Calculations on interstitial Au in α-Al2O3 (R-3c) with HSE (remark: a lower state may be missing; spin-orbit coupling matters here, and is left out; the carriers may be the host's own; less sure for a partly filled d or f shell; the host's gap may be too narrow; the guest may have taken a host atom's site; this method missed its lab check) yield a transition level above valence band (+1/-1) of 5.76 eV and a transition level below conduction band (+1/-1) of 2.35 eV.
With HSE, we obtain for Ca on Ga's site in β-Ga2O3 (C2/m) (on the 4i site with 6 O neighbours at a mean 2.00 Å) (remark: a lower state may be missing; the carriers may be the host's own; a charge may not be stable; the host's gap may be too narrow; not checked against measurements) a transition level above valence band (+1/0) of 0.34 eV and a transition level below conduction band (+1/0) of 3.89 eV.
With DD-r2SCAN, we obtain for a N(Si) center in β-silicon nitride (P6₃/m, no. 176) (total magnetic moment 1 μB for q = -4 and 0 μB for q = -5) (remark: one charge is never the lowest (negative U); the same atoms are lower as another defect; an unsure charge correction) a transition level above valence band (-4/-5) of 5.37 eV and a transition level below conduction band (-4/-5) of 1.58 eV.
With HSE, we obtain for oxygen interstitial (O_i) in a-In-Ga-Zn-O with In:Ga:Zn = 1:2:1 (O_a–O_b peroxo species when q = 0, r(O_a–Ga) = 1.91, 2.11 Å, r(O_b–Ga) = 1.95 Å, r(O_b–Zn) = 2.03 Å) (remark: a learned potential made the glass; not checked against measurements, and a related check on crystals missed; one site in one model; includes a lasting rearrangement of the glass) a transition level above valence band (0/-2) of 1.76 eV.
With DD-RSH-CAM, we obtain for a Sn(Mo) center in 2H-molybdenum diselenide (remark: a charge may not be stable) a transition level above valence band (+1/0) of 0.03 eV and a transition level below conduction band (+1/0) of 1.35 eV.
With dielectric-dependent range-separated hybrid r2SCAN, we obtain for Cl substitutional at the S site of freestanding single-layer 1T-SnS₂ (remark: depends on the cell's size; such values missed their lab check) a transition level above valence band (0/-1) of 3.12 eV, a transition level below conduction band (0/-1) of 0.47 eV and a transition level relative to the vacuum level (0/-1) of -4.91 eV.
With HSE, we obtain for S_ad on free-standing ML h-BN (remark: such values missed their lab check) a transition level above valence band (+1/0) of -0.19 eV, a transition level relative to the vacuum level (+1/0) of -6.76 eV, a transition level above valence band (0/-1) of 3.67 eV and a transition level relative to the vacuum level (0/-1) of -2.90 eV.
With r2SCAN+rVV10, we obtain for Cl on S's site in free-standing monolayer MoS2 (2H) under 2% biaxial tension (remark: such values missed their lab check) a transition level above valence band (+1/0) of 0.83 eV, a transition level below conduction band (+1/0) of 0.47 eV and a transition level relative to the vacuum level (+1/0) of -5.19 eV.